Formula	Space group	System	Theory	Mean lattice thermal conductivity at 300 K by the Boltzmann equation in a learned potential [W/(m K)]	Lattice thermal conductivity in its best direction at 300 K by the Boltzmann equation in a learned potential [W/(m K)]	Lattice thermal conductivity in its worst direction at 300 K by the Boltzmann equation in a learned potential [W/(m K)]	Ratio of the best direction's lattice thermal conductivity to the worst's at 300 K by the Boltzmann equation in a learned potential	Mean lattice thermal conductivity with one isotope of each element at 300 K by the Boltzmann equation in a learned potential [W/(m K)]	Mean width of the phonons, as a share of their frequency, at 300 K by the Boltzmann equation in a learned potential [%]
RbAuO₂	Cmcm	temperature: 300	Boltzmann equation in PET-MAD, on a structure that the potential relaxed and DFT didn't	4.35	10.70	0.80	13.36	4.37	3.0